First-principles data

crystal  symmetry  case  functional  remark  surface formation energy [J m⁻²]  experimental value
LaAg₂Al₂  P4/nmm, No. 129  (100)-oriented surface, t_film = 11.0 Å  DFT-PBEsol  -  1.25  -
Sr₂Cu₂ZnO₂S₂  I4/mmm, No. 139  (100)-oriented surface, t_film = 4.0 Å  MS-PBEl  doubtful: it includes the strain energy of another functional's geometry  0.64  -
Mn₃Co  Fm-3m, No. 225  (110)-oriented surface, t_film = 6.0 Å  MEAM (force field)  -  1.63  -
CdZn₄O₅  I-4, No. 82  (100)-oriented surface, t_film = 3.7 Å  WC  doubtful: it includes the strain energy of another functional's geometry  1.92  -
TiTa₅  P2₁/m, No. 11  (001)-oriented surface, t_film = 16.0 Å  DFT (r2SCAN)  -  2.84  -
orthorhombic strontium stannate  Pnma, No. 62  (001)-oriented surface, t_film = 11.4 Å  MACE-MPA-0 (machine-learned potential)  -  1.11  -
ZB indium(III) phosphide  -  (110)-oriented surface, t_film = 18.7 Å  r2SCAN+SOC  doubtful: it includes the strain energy of another functional's geometry  0.73  surface energy 0.86 J/m² ((110) face, fracture surface energy)
Ti₈In  I4/mmm, No. 139  (001)-oriented surface, t_film = 7.8 Å  hybrid DFT (HSE06)  doubtful: it includes the strain energy of another functional's geometry  1.86  -
CdSnGe₂O₆  C2/c, No. 15  (001)-oriented surface, t_film = 5.3 Å  HISS  doubtful: it includes the strain energy of another functional's geometry  0.39  -
AgNiS₂  P6₃/mmc, No. 194  (11-20)-oriented surface, t_film = 6.6 Å  DFT (r2SCAN)  -  0.59  -
Ba₂HgPSb  P2₁/m, No. 11  (100)-oriented surface, t_film = 7.6 Å  hybrid DFT (HSE06)  -  0.29  -
CaAuAl₂  Cmcm, No. 63  (001)-oriented surface, t_film = 10.5 Å  PET-MAD-S 1.6 (machine-learned potential)  -  1.37  -
CrTaC₂  P4/mmm, No. 123  (110)-oriented surface, t_film = 10.8 Å  DFT (LDA)  doubtful: it includes the strain energy of another functional's geometry  1.67  -
TaIrSi  Pnma  (001) surface, 10.9 Å film  r2SCAN+D3(BJ)  -  3.57  -
Zr₂O  Pnnm, No. 58  (110)-oriented surface, t_film = 11.4 Å  DFT (LDA)  doubtful: it includes the strain energy of another functional's geometry  2.19  -
Pb₃SnS₄  C2/m, No. 12  (010)-oriented surface, t_film = 6.2 Å  DFT-PBEsol  -  0.58  -